First-principles data

We ran PBEsol ΔSCF on r2SCAN geometries on a Ti atom (bonded to 5 N at 2.03 to 2.12 Å; 2.2 Å from the defect's centre; 2.1 Å into the electrode from the electrode's other outer plane) at an N vacancy (4.2 Å into the electrode from the electrode's outer plane) in a stack of TiN(001)/a-HfO₂/TiN(001) MIM structure (remark: atoms' shifts narrowly missed their lab check; one small model of the interface; the stack has a lower, rebuilt form) and found that its Ti 2p3/2 BE (vs. E_F, calibrated to one measured line) is 455.22 eV, its E_B(Ti 2p) − mean E_B(Ti 2p, defect-free electrode interior) is -0.39 eV, its ΔE_init(Ti 2p) relative to the mean binding energy inside the electrode of the defect-free cell is -0.43 eV and its screening contribution to the Ti 2p binding-energy shift, referenced to the average inside the electrode of the defect-free stack is 0.04 eV.

When a surface Ti atom (bonded to 5 O, and to F of the adsorbate; 1.6 Å below the adsorbate-free surface's top heavy atom; one of 2 alike) beside reacted XeF2 (split into Xe (with no bond to the surface) and 2 × F (on Ti)) on hydroxylated anatase TiO₂(001) surface (4.7 terminal OH/nm²) (θ = 0.78 nm⁻²) is calculated with HSE06 ΔSCF on r2SCAN+rVV10 geometries (remark: its lab check passed, but had no case like this; the real surface's full reconstruction is left out; its calibration, in a metal, may not carry over; other products may be lower; less sure for a transition metal in a compound), the Ti 2p3/2 core-level binding energy (CLBE, from the surface's pre-adsorption vacuum level, aligned to one measured peak) is 463.79 eV.

When a surface Ti atom (bonded to 8 Si, and to N of the adsorbate; 0.1 Å above the adsorbate-free surface's top heavy atom; one of 2 alike) beside reacted TiCp(NMe2)3 (split into C6H18N3Ti (on Si and Ti) and C5H5 (on Ti)) on clean (001) face of TiSi₂ in the C54 structure (θ = 0.64 nm⁻²) is calculated with PBEsol ΔSCF on r2SCAN+rVV10 geometries (remark: its lab check passed, but had no case like this; the thin slab distorts; the surface is metastable, as it has a lower form; its calibration, in a metal, may not carry over; other products may be lower), the Ti 2p3/2 binding energy (referenced to the Fermi level, calibrated to one measured line) is 454.04 eV.

When a Ti atom (in C9H21O3Ti; bonded to 3 O, and to 3 O of the surface) of the adsorbed product of the step O-H* + Ti(OiPr)4 → O-Ti(OiPr)3* + iPrOH on hydroxylated β-Ga2O3(010), with 5.8 terminal OH and 5.8 bridging OH per nm² (coverage 0.73 per nm²) is calculated with r2SCAN ΔSCF on r2SCAN+rVV10 geometries (remark: its lab check passed, but had no case like this; its calibration, in a metal, may not carry over; the product may have lower forms; less sure for a transition metal in a compound), the Ti 2p3/2 core-level binding energy (CLBE, from the surface's pre-adsorption vacuum level, aligned to one measured peak) is 462.95 eV.